Compound	Space group	Theory	Formation energy [eV/atom]
sodium uranium molybdenum oxide (Na6UMo4O18)	P-1	r2SCAN	-2.36
La10Sb3Te3	P-62m	r2SCAN+rVV10	-1.28
nickel zirconium telluride (Ni2ZrTe3)	C2/m	r2SCAN	-0.56
magnesium tin bismuth nitride (Mg4SnBiN)	Cmcm	r2SCAN	-0.38
radium silver fluoride (RaAg6F12)	R-3m	r2SCAN	-1.72
aluminum chromium tin oxide (AlCrSnO6)	P42nm	r2SCAN+U	-2.18
Al2SrPo4	Cccm	r2SCAN+rVV10	-0.72
strontium nickel phosphide (SrNiP)	P213	r2SCAN	-0.95
Sc4Pd2Ag	R-3m	r2SCAN	-0.54
Ba3Ca2Ag2 intermetallic	C2/m	r2SCAN	-0.14
Sr2NiRh3Ga4 intermetallic	P-4m2	r2SCAN	-0.63
Co7Ir3	C2/m	r2SCAN	0.04